Computed values

DD-PBE0 on HSE06 geometries run on 4H-SiC in P63mc, no. 186, complex of substitutional Ti on the Si site and substitutional Mg on the Si site, 4H polytype, charge 0, spin 1, on the quasi-cubic site of Si and the quasi-cubic site of Si, about C1 symmetry, nucleus: Si with 4 C at 1.85 to 1.88 Å, 1.85 Å from the atom with the most spin (remark: the ground state is unsure; the isotropic part lacks core polarization) finished: ²⁹Si isotropic hf coupling (A_xx + A_yy + A_zz)/3 = 13.2 MHz, axial component b of the ²⁹Si hyperfine tensor (A∥ = a + 2b) = 0.31 MHz
r2SCAN-D4/SMD//B3LYP-D4 run on the aqueous cleavage of the Si-O bond of Si(CH2OH)(OH)2-OSiH3 (a cluster model of a low-k film or a silane's monolayer) by H3PO4, 3 further explicit waters, etchant at 1 mol/L, associative path (remark: this method missed its lab check; the change with temperature is unreliable) finished: common logarithm of the transition-state theory (TST) rate per bond per second in 1 molar etchant at 80 °C = 2.8, common logarithm of the transition-state theory (TST) rate per bond per second in 1 molar etchant at 160 °C = 2.7
DFT-HSE06 run on orthorhombic HfO2 in Pca21, no. 29, complex of substitutional Sr on the Hf site and substitutional C on the O site, most favourable atomic arrangement for each defect charge (remark: not checked against measurements) finished: relaxation volume ΔV_rel of the +1 charge state, Fermi energy at the valence band edge = 15.8 Å³, relaxation volume in charge state +1 with the Fermi level at the conduction band minimum = 17.2 Å³
HSE06 on r2SCAN geometries run on Zn2SnO4 (P4122) with Sb on 12.5% of the Sn sites (1.5×10²¹ cm⁻³), periodic array of neutral dopants, at the undoped r2SCAN lattice, no spin-orbit coupling (remark: this method missed its lab check) finished: rigid-band blue shift of the absorption edge of the undoped host at the same electron density = 1.384 eV, m*_e,opt of the undoped host in the RBA at matched carrier density = 0.454 m₀, unscreened intraband plasma energy ħω_p of the dopant-free host with the Fermi level rigidly shifted to the same electron density = 2.17 eV
r2SCAN+rVV10 run on shorted capacitor of polar (Pca21) Hf0.5Zr0.5O2 (001) on Ti-ended TiN(111) and under RuAl(110), 8 cation planes thick, ordered alloy, rock-salt TiN and CsCl-type RuAl strained to fit the film, abrupt single-domain model, polarization counted from cubic fluorite, polarized toward the top interface, planes counted from the interface that the polarization points away from (remark: not checked against measurements) finished: g(E_F) for cation layer 1 = 0.19 per eV per cation, g(E_F) for cation layer 2 = 0.0084 per eV per cation, g(E_F) for cation layer 3 = 0.00087 per eV per cation, g(E_F) for cation layer 4 = 7e-05 per eV per cation, g(E_F) for cation layer 5 = 4.5e-05 per eV per cation, g(E_F) for cation layer 6 = 0.00052 per eV per cation
ωB97M-V/SMD//B3LYP-D4 run on the aqueous cleavage of the Si-O bond of Si(OSiH3)2(OH)-OSiH3 (a cluster model of SiO2) by HF with H3PO4, 3 further explicit waters, etchant at 1 mol/L, its parts already together, associative path (remark: this method missed its lab check) finished: electronic energy of the first intermediate (adduct) relative to the separated reactants = -28.4 kJ/mol
HSE06 on r2SCAN geometries run on amorphous Ga2O3, O atom (bonded to 3 Ga; 2.72 Å from the defect) at an O vacancy holding one H (charge -1; as H on metal; the missing O was bonded to 3 Ga; nearest metals Ga at 1.7 Å, Ga at 1.9 Å, Ga at 2.1 Å, Ga at 3.1 Å and Ga at 3.3 Å) (remark: such values missed their lab check; a learned potential made the glass; metals trap two of the electrons; includes a lasting rearrangement of the glass) finished: NQCC C_Q for ¹⁷O = 5.82 MHz
r2SCAN+rVV10//rev-vdW-DF2 run on the reaction SiH3N(C(CH3)(NCH(CH3)2))(CH(CH3)2)* → SiH2N(C(CH3)(NCH(CH3)2))(CH(CH3)2)* + H* on Co(0001) (remark: the same calculation in rev-vdW-DF2 missed its lab check; the path may rise further; it probably has a faster way to split; only an estimate, as no saddle converged; further bonds break past the saddle) finished: apparent activation energy relative to the gas-phase reactant = -0.62 eV
DFT-r2SCAN run on La at the bcc Mo Σ9 (221)[1-10] symmetric tilt GB, Mo substitutional site, 1.1 Å off the boundary plane, 1 solute/0.89 nm² (remark: this method missed its lab check) finished: E_seg vs. substitutional solute in bulk Mo (E_seg < 0: segregation favored) = -1.74 eV
binary-encounter-Bethe (BEB) theory on G0W0 levels//ωB97X-D3(BJ) run on gaseous LaEt2(OH), name: diethyl(hydroxo)lanthanum (remark: not checked against measurements) finished: total ionization cross section at an incident electron energy of 8 eV = 0.175 Å², total ionization cross section at an incident electron energy of 10 eV = 1.24 Å², total ionization cross section at an incident electron energy of 12 eV = 2.44 Å², total ionization cross section at an incident electron energy of 15 eV = 5.03 Å², total ionization cross section at an incident electron energy of 20 eV = 9.69 Å², total ionization cross section at an incident electron energy of 30 eV = 16.0 Å²
ωB97M-V/C-PCM//B3LYP-D4 run on aqueous oxidation of the Si-As bond of SiF3-AsH2 (a cluster model of arsenic-doped silicon) by peracetic acid, stepwise oxidative pathway, 1 M etchant, 3 added explicit waters (remark: this method missed its lab check) finished: ΔG‡ at 25 °C (maximum rise in G from the reactants or any prior minimum) = 74.3 kJ/mol, common logarithm of the transition-state theory (TST) rate per bond per second in 1 molar etchant at 25 °C = -0.2
HSE06 on r2SCAN geometries run on amorphous In-Zn-O with In:Zn = 1:5, O atom (bonded to 1 In and 3 Zn; 2.93 Å from the defect) at interstitial H (charge -1; as H on metal; nearest metals Zn at 1.6 Å, In at 1.9 Å, Zn at 2.2 Å, Zn at 3.1 Å and In at 3.2 Å) (remark: such values missed their lab check; a learned potential made the glass; usually not the lowest form at this charge; includes a lasting rearrangement of the glass) finished: NQCC C_Q for ¹⁷O = 3.24 MHz
r2SCAN+rVV10 run on single niobium atom on the (0001) face of zirconium (remark: this method missed its lab check on metal adatoms; the slab's magnetism may be an artefact) finished: atomic adsorption energy with respect to the isolated atom (negative means binding) = -4.832 eV
r2SCAN with half a core hole run on low-density amorphous InGaZnO4 (5.53 g/cm³), O atom (neighbours In at 2.11 Å (which has 6 O), In at 2.16 Å (6 O), In at 2.17 Å (6 O), In at 2.21 Å (6 O)), melt-quench model no. 6, without defects, 1 eV smearing, energy calibration from the experimental ZnO peak position (remark: such values missed their lab check; a learned potential made the glass) finished: O K-edge onset energy (σ = 0.25 Mb) = 531.97 eV, intensity-weighted mean energy of the O K-edge absorption (528–548 eV) = 538.49 eV, oxygen K-edge absorption peak energy (1st of 2 peaks) = 535.4 eV, energy position of oxygen K-edge XANES peak 2 of 2 = 538.3 eV
DFT-r2SCAN run on a-In–Ga–Zn–O with cation ratio In:Ga:Zn = 1:3:6, In atom (bonded to 5 O; to 6 O without the defect; 2.45 Å from the defect) at an O vacancy holding one H (charge +1; as H on metal; the missing O was bonded to 1 In, 1 Ga and 2 Zn; nearest metals Zn at 1.9 Å, Zn at 2.0 Å, Ga at 2.4 Å, In at 2.4 Å and Zn at 2.9 Å) (remark: not checked against measurements; a learned potential made the glass; without the cell's charged background, about 0.2 eV higher per unit of positive charge; with the core hole its sign may differ) finished: initial-state chemical shift of the In 1s binding energy from its mean in the defect-free film = 0.59 eV, initial-state In 1s core-level binding energy shift relative to the same atom in the defect-free structure = 0.41 eV
HISS run on diamond-cubic Ge in Fd-3m, As on Ge's site next to a vacancy of Ge, net spin 1 μB at charge 0 and 0 μB at charge -1 (remark: the spin is unsure; a lower electronic state was found; such values missed their lab check) finished: PL FWHM (0 K, electron capture, initial charge 0) = 0.10 eV, photoluminescence linewidth at 0 K for recombination of a valence-band hole with the defect in charge state -1 = 0.10 eV